cubic Ta2MoFe (Fm-3m, #225) / DFT (PBEsol) (remark: doubtful) / mean Fermi velocity ⟨vF⟩ 3.214 10⁵ m/s